When SnZn$_3$Cu$_2$Pd$_2$ in Fmmm, orthorhombic is calculated with GGA-PBEsol, the ρ is 9.59 g/cm^3 and the N(E$_F$) is 0.28 per eV per atom. When AlRhMg$_2$ in F-43m, cubic is calculated with r²SCAN, the formation energy from the elements is -0.4 eV per atom. We ran GGA-PBE on KSrTa2O6 in P4/mmm and found that its magnetic moment is 0.0 μ_B/atom. We ran r2SCAN+rVV10 on Re3Se4Cl in P-1 and found that its atomic volume is 22 Å³/atom. We ran r²SCAN on K2ZnO2 in Ibam and found that its formation energy from the elements is -1.5 eV per atom. When TiSnO4 in Cmmm is calculated with r²SCAN, the calculated E$_P$ at the smallest direct gap is 0.00 eV. When Al$_2$Pt$_2$La in I4/mmm, tetragonal is calculated with r²SCAN, the magnetic moment is 0.0 μ_B/atom. We ran r2SCAN+rVV10 on Bi$_4$NdNa$_3$ in P4/mmm, tetragonal and found that its ρ is 7.57 g/cm^3 and its N(E$_F$) is 0.313 per eV per atom. We ran r²SCAN on SnCa$_4$Te$_5$ in I4/m, tetragonal and found that its ρ is 4.66 g/cm^3, its energy above the lowest-energy combination of other phases is 16 meV atom⁻¹ and its cohesive energy per atom is 3.87 eV per atom. We ran r2SCAN, of the electrons alone, at long wavelengths on TlCN in R3m, rhombohedral and found that its refraction index is 1.970 and its refractive index anisotropy (Δn) is 0.114. As measured, TlCN (Pm-3m) has a refractive index of 2.02 (at 589 nm). We ran linear response in PBEsol on AlTc$_2$Hf in Fm-3m, cubic and found that its electron-phonon coupling strength is 0.84. When SrRa$_2$Cl$_6$ in I4/mmm, tetragonal is calculated with r2SCAN+rVV10, the formation energy from the elements is -2.9 eV per atom. When BeRbSb in P6$_3$/mmc, hexagonal is calculated with r²SCAN, the magnetic moment is 0.0 μ_B/atom. We ran evGW0 from PBE on OsMg$_2$H$_6$ in Fm-3m, cubic and found that its lowest direct quasiparticle bandgap at the evGW₀ level is 5.05 eV. When Ca2Pd2Ag in Immm is calculated with r²SCAN, the ρ is 6.11 g/cm^3, the energy above the lowest-energy combination of other phases is -36 meV atom⁻¹, the cohesive energy per atom is 3.66 eV per atom and the N(E$_F$) is 0.30 per eV per atom. We ran GGA-PBEsol on NbTi$_2$H$_2$ in I4/mmm, tetragonal and found that its ω$_{ln}$ is 19.8 meV, its λ$_L$ (clean limit) is 47 nm, its intrinsic coherence length ξ$_0$ is 25 nm, its relative width of the superconducting gap distribution on the Fermi surface is 26 % and its electron–phonon coupling constant times mean square phonon energy is 1328 meV². When Ag$_2$Pd$_4$MgPr$_2$ in C2/m, monoclinic is calculated with r²SCAN, the formation energy from the elements is -0.6 eV per atom. We ran HSE06, on the structure from r2SCAN, of the electrons alone, at long wavelengths on scheelite-type ReKO$_4$ and found that its refractive index from the HSE06 hybrid functional is 1.608 and its HSE06 birefringence is 0.036. Experimentally, ReKO4 (I41/a) has a refractive index of 1.643 (tetragonal, at 589 nm). We ran r²SCAN on InLiSe in Aem2, orthorhombic and found that its magnetic moment is 0.0 μ_B/atom. We ran r2SCAN+rVV10 on SnGa$_2$SiS$_6$ in P1, triclinic and found that its ρ is 3.46 g/cm^3 and its cohesive energy per atom is 4.00 eV per atom. When InLaI$_4$ in C2/m, monoclinic is calculated with derived from HSE06 and from r2SCAN's bands fitted to HSE06's (with spin-orbit coupling), the calculated electronic band gap E$_g$ with SOC included is 1.99 eV. When Hg$_3$CuTe$_2$I$_3$ in P1, triclinic is calculated with r2SCAN+rVV10, the ρ is 6.90 g/cm^3, the energy above the lowest-energy combination of other phases is 31 meV atom⁻¹ and the cohesive energy per atom is 1.98 eV per atom. When FeNaSe$_2$ in C2/c, monoclinic is calculated with r2SCAN+rVV10, the magnetic moment is 0.0 μ_B/atom. We ran r²SCAN on PtRe$_2$C in P-6m2, hexagonal and found that its absorption length at 30.4 nm (TDDFT) is 19.9 nm, its absorption length at 58.4 nm (TDDFT) is 4.1 nm, its reflectivity at 30.4 nm (TDDFT) is 1.11 % and its reflectivity at 58.4 nm (TDDFT) is 34.9 %.